{"compound": "GaAl₃B₂P₆", "space_group": "C2", "system": "silicon replacing phosphorus (next to 2 Al and 2 B), 1/18 substitution", "method": "DFT-PBEsol", "remark": "doubtful: the moment doesn't fit the electron count, so bands are partly filled on this k-mesh", "net spin magnetization integrated over the cell [Bohr magnetons]": 0.852, "maximum atom-resolved spin moment [Bohr magnetons]": 0.114}
{"compound": "La3SeO3", "space_group": "R-3", "system": "neutral La interstitial, 28-atom cell", "method": "r²SCAN+D4", "remark": "doubtful: the moment doesn't fit the electron count, so bands are partly filled on this k-mesh", "net spin magnetization integrated over the cell [Bohr magnetons]": 0.876, "maximum atom-resolved spin moment [Bohr magnetons]": 0.129}
{"compound": "Sr₂AsCl", "space_group": "R3̄m", "system": "neutral arsenic antisite on the chlorine site, simulation box of 28 atoms", "method": "r²SCAN+rVV10", "remark": "doubtful: the moment doesn't fit the electron count, so bands are partly filled on this k-mesh", "net spin magnetization integrated over the cell [Bohr magnetons]": 1.773, "maximum atom-resolved spin moment [Bohr magnetons]": 0.496}
{"compound": "MgCoO₃", "space_group": "R3̄", "system": "nitrogen replacing oxygen, 1/24 substitution", "method": "DFT-PBEsol", "net spin magnetization integrated over the cell [Bohr magnetons]": 7, "maximum atom-resolved spin moment [Bohr magnetons]": 0.742}
{"compound": "MgScAlO4", "space_group": "Imma", "system": "neutral F interstitial, 28-atom cell", "method": "DFT (LDA)", "net spin magnetization integrated over the cell [Bohr magnetons]": 1, "maximum atom-resolved spin moment [Bohr magnetons]": 0.299}
{"compound": "Ba₂LaRuO₆", "space_group": "P1̄", "system": "neutral oxygen monovacancy (site 2 of 3), simulation box of 30 atoms", "method": "DFT-PBEsol", "remark": "not the ground state", "net spin magnetization integrated over the cell [Bohr magnetons]": 7, "maximum atom-resolved spin moment [Bohr magnetons]": 1.340}
{"compound": "SnSi₂N₄", "space_group": "Pm", "system": "antimony replacing silicon (site 3 of 4), 1/8 substitution", "method": "DFT (LDA)", "net spin magnetization integrated over the cell [Bohr magnetons]": 1, "maximum atom-resolved spin moment [Bohr magnetons]": 0.411}
{"compound": "Pb₂Bi₂S₃Po₂", "space_group": "P3̄m1", "system": "neutral hydrogen at an interstitial site, simulation box of 36 atoms", "method": "rVV10", "remark": "doubtful: the cell's symmetry or starting geometry may have kept it from a lower structure", "net spin magnetization integrated over the cell [Bohr magnetons]": 1, "maximum atom-resolved spin moment [Bohr magnetons]": 0.501}
{"compound": "AmOCl", "space_group": "P4/nmm", "system": "neutral Cu interstitial, 24-atom cell", "method": "DFT-PBEsol", "net spin magnetization integrated over the cell [Bohr magnetons]": 49, "maximum atom-resolved spin moment [Bohr magnetons]": 5.401}
{"compound": "zinc-blende ZnTe", "system": "vanadium replacing zinc, V doping level: 25%", "method": "DFT-PBEsol", "net spin magnetization integrated over the cell [Bohr magnetons]": 3, "maximum atom-resolved spin moment [Bohr magnetons]": 2.490}
{"compound": "Fr₂MgH₄", "space_group": "I4/mmm", "system": "neutral magnesium monovacancy, simulation box of 63 atoms", "method": "DFT-PBEsol", "remark": "doubtful: the moment doesn't fit the electron count, so bands are partly filled on this k-mesh", "net spin magnetization integrated over the cell [Bohr magnetons]": 1.155, "maximum atom-resolved spin moment [Bohr magnetons]": 0.238}
{"compound": "BaAl₂O₄ (barium aluminate)", "space_group": "P6₃22", "system": "bromine replacing oxygen (5-fold site), Br doping level: 4.17%", "method": "r²SCAN+D3(BJ)", "net spin magnetization integrated over the cell [Bohr magnetons]": 1, "maximum atom-resolved spin moment [Bohr magnetons]": 0.033}
{"compound": "In8Te3Se4S", "space_group": "P3m1", "system": "P substituting for Se (site 3 of 4), 1 in 12", "method": "SCAN+rVV10", "remark": "doubtful: the moment doesn't fit the electron count, so bands are partly filled on this k-mesh", "net spin magnetization integrated over the cell [Bohr magnetons]": 0.556, "maximum atom-resolved spin moment [Bohr magnetons]": 0.095}
{"compound": "RbLiSiF6", "space_group": "P312", "system": "neutral F vacancy, 27-atom cell", "method": "DFT-PBEsol", "net spin magnetization integrated over the cell [Bohr magnetons]": 1, "maximum atom-resolved spin moment [Bohr magnetons]": 0.128}
{"compound": "Cr₂GaSe₄", "space_group": "Fd3̄m", "system": "neutral gallium monovacancy, simulation box of 28 atoms", "method": "HISS", "net spin magnetization integrated over the cell [Bohr magnetons]": 24.89, "maximum atom-resolved spin moment [Bohr magnetons]": 3.249}
{"compound": "m-lanthanum vanadate", "system": "ruthenium replacing vanadium, 1/4 substitution", "method": "PBEsol+SOC", "net spin magnetization integrated over the cell [Bohr magnetons]": 0.984, "maximum atom-resolved spin moment [Bohr magnetons]": 0.592, "largest orbital moment magnitude on any atom [Bohr magnetons]": 0.054}
{"compound": "β-mercury sulfide", "space_group": "F4̄3m", "system": "manganese replacing mercury, 1/16 substitution", "method": "r²SCAN+rVV10", "net spin magnetization integrated over the cell [Bohr magnetons]": 4.926, "maximum atom-resolved spin moment [Bohr magnetons]": 4.295}
{"compound": "SrIr₂O₆", "space_group": "P3̄1m", "system": "rhodium replacing iridium, 1/6 substitution", "method": "DFT-PBEsol", "remark": "doubtful: two programs disagree under PBEsol", "net spin magnetization integrated over the cell [Bohr magnetons]": 4.646}
{"compound": "Cu₂ZnSnS₄ (CZTS)", "space_group": "I4̄2m", "system": "rhenium replacing copper, 1/8 substitution", "method": "DFT-PBEsol", "remark": "doubtful: the moment doesn't fit the electron count, so bands are partly filled on this k-mesh", "net spin magnetization integrated over the cell [Bohr magnetons]": 0.700, "maximum atom-resolved spin moment [Bohr magnetons]": 0.205}
{"compound": "Ru₅Co₃Ge₂Si₆", "space_group": "P4mm", "system": "nickel replacing silicon (site 4 of 6), Ni doping level: 16.7%", "method": "DFT (r2SCAN)", "remark": "doubtful", "net spin magnetization integrated over the cell [Bohr magnetons]": 4.417}
{"compound": "NaBa₃SbO₆", "space_group": "R3̄c", "system": "neutral antimony monovacancy, simulation box of 44 atoms", "method": "DFT-PBEsol", "net spin magnetization integrated over the cell [Bohr magnetons]": 5, "maximum atom-resolved spin moment [Bohr magnetons]": 0.625}
{"compound": "K₂SO₃ (potassium sulfite)", "space_group": "P3̄m1", "system": "radium replacing potassium (site 3 of 3), 1/12 substitution", "method": "DFT (r2SCAN)", "net spin magnetization integrated over the cell [Bohr magnetons]": 1, "maximum atom-resolved spin moment [Bohr magnetons]": 0.085}
{"compound": "CsMg₃CdAs₃", "space_group": "Pmm2", "system": "neutral arsenic antisite on the magnesium site (site 1 of 3), simulation box of 32 atoms", "method": "DFT-PBEsol", "remark": "doubtful: the moment doesn't fit the electron count, so bands are partly filled on this k-mesh", "net spin magnetization integrated over the cell [Bohr magnetons]": 0.756, "maximum atom-resolved spin moment [Bohr magnetons]": 0.176}
{"compound": "Mg₃Zn₅O₈", "space_group": "R3m", "system": "neutral zinc monovacancy (site 4 of 5), simulation box of 48 atoms", "method": "optB86b-vdW", "remark": "doubtful: the moment doesn't fit the electron count, so bands are partly filled on this k-mesh", "net spin magnetization integrated over the cell [Bohr magnetons]": 1.751, "maximum atom-resolved spin moment [Bohr magnetons]": 0.304}
{"compound": "pseudobrookite-type magnesium dititanate", "system": "carbon replacing oxygen (next to 2 Mg and 2 Ti), 1/30 substitution", "method": "mBEEF", "net spin magnetization integrated over the cell [Bohr magnetons]": 2, "maximum atom-resolved spin moment [Bohr magnetons]": 0.762}
{"compound": "AgCrTiS₄", "space_group": "I2₁2₁2₁", "system": "bismuth replacing titanium, 1/4 substitution", "method": "mBEEF", "remark": "doubtful: the moment doesn't fit the electron count, so bands are partly filled on this k-mesh", "net spin magnetization integrated over the cell [Bohr magnetons]": 11.11, "maximum atom-resolved spin moment [Bohr magnetons]": 3.009}
{"compound": "MoCuAl₄", "space_group": "P4/mmm", "system": "vanadium replacing molybdenum, 1/4 substitution", "method": "DFT (r2SCAN)", "remark": "doubtful", "net spin magnetization integrated over the cell [Bohr magnetons]": 0.559}
{"compound": "RhPdNiAl", "space_group": "F-43m", "system": "Zn substituting for Ni, 1 in 8", "method": "DFT-PBEsol", "remark": "doubtful", "net spin magnetization integrated over the cell [Bohr magnetons]": 5.163}
{"compound": "US₂O₉", "space_group": "P1̄", "system": "nitrogen replacing oxygen (site 1 of 9), 1/18 substitution", "method": "rVV10+U", "net spin magnetization integrated over the cell [Bohr magnetons]": 1.002, "maximum atom-resolved spin moment [Bohr magnetons]": 0.500}
{"compound": "stannite Cu2HgSiTe4", "space_group": "I-42m", "system": "Cl substituting for Te, 1 in 16", "method": "r²SCAN+rVV10", "net spin magnetization integrated over the cell [Bohr magnetons]": 1, "maximum atom-resolved spin moment [Bohr magnetons]": 0.283}
{"compound": "α-lithium antimonide", "system": "neutral lithium monovacancy (11-fold site), (0001)-oriented, in-plane biaxial strain of +2.4%, supercell size 24 atoms", "method": "SCAN", "remark": "doubtful", "net spin magnetization integrated over the cell [Bohr magnetons]": 0.250, "maximum atom-resolved spin moment [Bohr magnetons]": 0.019}
{"compound": "Li₄CuNBr₂", "space_group": "Immm", "system": "sulfur replacing bromine, 1/10 substitution", "method": "HISS", "net spin magnetization integrated over the cell [Bohr magnetons]": 1}